Computed values

Crystal & Space group & Case & Theory & Computed band gap [eV] & experiment \\
\hline
ordered W0.5Mo0.5Ge2 & Cmmm & - & HSE06 hybrid DFT & 0.0 & - \\
Pt6Ga8Si & R-3 & - & HSE06 hybrid DFT & 0.0 & - \\
Mg2Cr2O7 & - & slab model of the (110) surface, about 15 Å thick (on the ordered crystal's own axes) & HISS & 1.5 & - \\
Ir2In3(0001) surface & P-3m1 & 16.5 Å film & HSE06 hybrid DFT & 0.0 & - \\
PtZnIn & F-43m & (110) surface, 4.3 Å film & HSE06 hybrid DFT & 0.0 & - \\
GdCoPbSi2 & Fmm2 & - & DFT (PBEsol) & 0.0 & - \\
Hf2MnRh(110) surface & Fm-3m & 4.5 Å film & EV93 & 0.0 & - \\
Ni5GeAs2(001) surface & Immm & 16.8 Å film & DFT (PBEsol) & 0.0 & - \\
La9Ga4(101) surface & I4/m & 9.3 Å film & optB88-vdW & 0.0 & - \\
Co4CuSe8 & F-43m & - & HSE06 hybrid DFT & 0.0 & - \\
KRbCdCl2Br2 & Cmcm & - & HSE06 hybrid DFT & 4.1 & - \\
Sr2RhGa6(10-10) surface & P-3m1 & 10.4 Å film & DFT (PBEsol) & 0.0 & - \\
MgCd2S3(100) surface & Cmc2_1 & 12.2 Å film & HSE06 hybrid DFT & 3.2 & - \\
Ta2Mo2CN(10-10) surface & P-3m1 & 13.4 Å film & HSE03+SOC & 0.0 & - \\
CdCl2-type CdBr2 & - & two-dimensional crystal, 1 layer & DFT-LDA & 3.1 & bulk CdBr2 (R-3m): band gap = 4.5 eV \\
Lu2SnGeO7 & Imma & - & HSE03 & 4.4 & - \\